DFT results

According to HISS+SOC, TiTa2W in P4/mmm has a density of states within about 0.2 eV of the Fermi energy of 0.942 states/eV per atom and a ⟨v$_F$⟩ of 4.451 10⁵ m/s.